Crystal & Space group & Method & Result \\
\hline
Mo-Re-Rh compound Mo$_{6}$ReRh & Pm$\bar{3}$, cubic & DFT (r2SCAN) & magnetic moment per atom 0.00 μB/atom \\
Cs$_{2}$HgS (cesium mercury sulfide) & R3m, rhombohedral & r2SCAN with spin-orbit coupling & r²SCAN spin-splitting energy ΔE at the CBM 280 meV; r²SCAN spin-splitting energy ΔE at the VBM 11 meV; valley splitting at the valence band maximum (r2SCAN) 11 meV \\
BrLuSe & Pmmn, orthorhombic & derived from a calculation of effective masses (r2SCAN on HSE06+D3's structure, without spin-orbit coupling) & average in-plane hole effective mass (r2SCAN) 0.46 m0 \\
Li4Si2B2O9 & P1 & DFT (r2SCAN) & crystal density 2.73 g/cm³; decomposition energy ΔE$_{d}$ (compound minus competing phases) 53 meV/atom; crystal binding energy relative to isolated atoms 5.81 eV atom⁻¹ \\